Simulation summary

compound  system  functional  remark  total number of ruptured back bonds in the cell
S-adsorbed Rh(111) (θ = 4.0 S/nm², initially adsorbate-free surface)  0.75 nm^2 surface supercell  r2SCAN+rVV10  r2SCAN+rVV10's magnetism here may be an artefact  0
initially bare amorphous Al2O3, after replacing 5.4 O per nm² by S  1.11 nm² cell  r2SCAN+rVV10  a rebuilt layer, which a real surface needn't reach; one patch of a glass that a learned potential made  3
clean (110) surface of GaAs following HBr adsorption to a coverage of 8.9 molecules/nm²  1.35 nm^2 surface supercell  r2SCAN+rVV10  a rebuilt layer, which a real surface needn't reach  11
initially bare monoclinic WO3(001), after replacing 1.8 O per nm² by 2 Cl each  1.08 nm² cell  r2SCAN+rVV10  -  0